freestanding (100)-oriented nonpolar Pbcn ZrO$_{2}$ thin film with a thickness of 6 cation layers, indexed on a 5.0 × 5.6 × 5.2 Å cell, at +1.5% biaxial strain, bare / r2SCAN+rVV10 (remark: not checked against measurements; the Pbcn crystal isn't quite a minimum) / effective coordination number in cation layer 1 (counted from the surface, mean of both faces) 4.6 / effective coordination number in cation layer 2 (counted from the surface, mean of both faces) 5.9 / effective coordination number in cation layer 3 (counted from the surface, mean of both faces) 5.8
free-standing Hf$_{0.5}$Zr$_{0.5}$O$_{2}$ slab (parent phase: monoclinic P21/c, orientation: (111), cation layers: 8), Hf and Zr in alternate planes, with 4 H2O taken up on each face per 49 Å² cell / r2SCAN+rVV10 (remark: not checked against measurements; sensitive to the arrangement of H) / effective coordination number in cation layer 1 (counted from the face with the higher vacuum level) 6.7 / effective coordination number in cation layer 2 (counted from the face with the higher vacuum level) 6.7 / effective coordination number in cation layer 3 (counted from the face with the higher vacuum level) 6.7 / effective coordination number in cation layer 4 (counted from the face with the higher vacuum level) 6.7 / effective coordination number in cation layer 5 (counted from the face with the higher vacuum level) 6.7 / effective coordination number in cation layer 6 (counted from the face with the higher vacuum level) 6.7
substrate-free HfO$_{2}$ film with a thickness of 6 cation layers, cut parallel to the (001) plane of the polar Pca21 crystal, polar axis c, with 3 H2O taken up on each face per 26 Å² cell, faces named by its polarization as cut / r2SCAN+rVV10 (remark: not checked against measurements; the film left that phase as it relaxed, and what it became depends on the search) / effective coordination number in cation layer 1 (counted from the polarization's positive face) 6.8 / effective coordination number in cation layer 2 (counted from the polarization's positive face) 6.8 / effective coordination number in cation layer 3 (counted from the polarization's positive face) 6.8 / effective coordination number in cation layer 4 (counted from the polarization's positive face) 6.8 / effective coordination number in cation layer 5 (counted from the polarization's positive face) 6.8 / effective coordination number in cation layer 6 (counted from the polarization's positive face) 6.8
freestanding anatase (I41/amd) TiO$_{2}$ (100) slab with 8 cation layers, 2×1 cell, with 10 H2O taken up on each face per 72 Å² cell / r2SCAN+rVV10 (remark: not checked against measurements) / effective coordination number in cation layer 1 (counted from the surface, mean of both faces) 5.5 / effective coordination number in cation layer 2 (counted from the surface, mean of both faces) 5.9 / effective coordination number in cation layer 3 (counted from the surface, mean of both faces) 5.9 / effective coordination number in cation layer 4 (counted from the surface, mean of both faces) 6.0